{"formula": "Ca3Zn2As4", "sg": "C2/m, No. 12", "case": "Mg substitutional on Zn, 1 in 8", "xc": "r²SCAN", "a [Å]": 15.45, "length of lattice vector b [Å]": 4.185, "unit-cell edge length c [Å]": 6.771, "mean dopant-site bond length (CN = 4) [Å]": 2.615, "ΔV_atom/V_atom [%]": 0.890}
{"formula": "UFe3B2", "sg": "P6/mmm", "experiment": "a = 5.051, c = 2.997 Å (CeCo3B2 type)", "xc": "PBEsol", "a [Å]": 5.045, "unit-cell edge length c [Å]": 2.798}
{"formula": "ZnSnPAs", "sg": "I212121", "case": "Se substituting for As, 1 in 8", "xc": "r²SCAN", "a [Å]": 5.760, "length of lattice vector b [Å]": 5.785, "unit-cell edge length c [Å]": 11.60, "mean dopant-site bond length (CN = 4) [Å]": 2.634, "ΔV_atom/V_atom [%]": 1.062}
{"formula": "AuCuTeSe3", "sg": "P21/m, No. 11", "xc": "r²SCAN", "a [Å]": 4.746, "length of lattice vector b [Å]": 7.522, "unit-cell edge length c [Å]": 8.287}
{"formula": "CaAuBi", "sg": "Cmc21", "case": "Pb substituting for Au, 1 in 8", "xc": "r²SCAN", "a [Å]": 4.836, "length of lattice vector b [Å]": 8.400, "unit-cell edge length c [Å]": 8.106, "mean dopant-site bond length (CN = 7) [Å]": 3.252, "ΔV_atom/V_atom [%]": 4.748}
{"formula": "Ba2NH", "sg": "P-3m1", "case": "S substituting for N, 1 in 9", "xc": "r²SCAN", "a [Å]": 3.956, "unit-cell edge length c [Å]": 7.003, "mean dopant-site bond length (CN = 6) [Å]": 2.978, "ΔV_atom/V_atom [%]": 3.235}
{"formula": "LiZn2GaO4", "sg": "I-42m, No. 121", "case": "Ag substitutional on Zn, 1 in 8", "xc": "r²SCAN", "a [Å]": 4.515, "unit-cell edge length c [Å]": 9.011, "mean dopant-site bond length (CN = 4) [Å]": 2.187, "ΔV_atom/V_atom [%]": 1.903}
{"formula": "NbRu2Li", "sg": "Fm-3m, No. 225", "xc": "r²SCAN", "a [Å]": 6.079, "density ρ [g cm⁻³]": 8.928, "mean nearest-neighbor separation [Å]": 2.632, "mean interatomic distance between lithium and its 8 nearest neighbouring atoms [Å]": 2.632}
{"formula": "BC8 silicon", "case": "Ru substitutional, 1 in 64", "xc": "r²SCAN", "a [Å]": 6.632, "mean dopant-site bond length (CN = 4) [Å]": 2.340, "ΔV_atom/V_atom [%]": -0.665}
{"formula": "germanium(IV) sulfide", "sg": "P42/nmc, No. 137", "case": "Be substitutional on Ge, 1 in 8", "xc": "r2SCAN+D3(BJ)", "a [Å]": 3.423, "mean dopant-site bond length (CN = 4) [Å]": 2.120, "ΔV_atom/V_atom [%]": -2.733}
{"formula": "Pd7Al3", "sg": "C2/m, No. 12", "xc": "r²SCAN", "a [Å]": 13.59, "length of lattice vector b [Å]": 4.054, "unit-cell edge length c [Å]": 5.415, "density ρ [g cm⁻³]": 9.507, "mean nearest-neighbor separation [Å]": 2.536, "lattice angle β of the conventional cell [deg]": 104.8}
{"formula": "cadmium(II) oxide", "sg": "Fm-3m, No. 225", "case": "Te substitutional on Cd, 12.5% Te", "xc": "r²SCAN", "a [Å]": 4.819, "mean dopant-site bond length (CN = 6) [Å]": 2.260, "ΔV_atom/V_atom [%]": 6.052}
{"formula": "Bi4As3", "sg": "R-3m, No. 166", "xc": "r²SCAN", "a [Å]": 4.189, "unit-cell edge length c [Å]": 38.65}
{"formula": "GaAl6N7", "sg": "Imm2, No. 44", "case": "C substitutional on N (site 1 of 4), 7.14% C", "xc": "r²SCAN", "a [Å]": 3.109, "length of lattice vector b [Å]": 21.78, "unit-cell edge length c [Å]": 4.423, "mean dopant-site bond length (CN = 4) [Å]": 1.967, "ΔV_atom/V_atom [%]": 1.327}
{"formula": "Sr3Mn2FeO9", "sg": "P3m1, No. 156", "xc": "r²SCAN", "a [Å]": 5.387, "unit-cell edge length c [Å]": 6.590}
{"formula": "copper metasilicate", "sg": "P21/m, No. 11", "case": "Re substitutional on Cu, 1 in 6", "xc": "r2SCAN+rVV10", "remark": "not the ground state", "a [Å]": 2.853, "length of lattice vector b [Å]": 8.805, "unit-cell edge length c [Å]": 4.586, "mean dopant-site bond length (CN = 4) [Å]": 2.000, "ΔV_atom/V_atom [%]": 3.168}